Calculated properties

With DFT (r2SCAN), we obtain for Co4W2SiGe3 (Amm2) a mean distance from Ge to its 5 nearest neighbours of 2.288 Å.

Calculations on orthorhombic B3Co6Ge2Hf3Si (Fmm2, no. 42) with DFT (r2SCAN) yield a mean distance from Ge to its 5 nearest neighbours of 2.274 Å.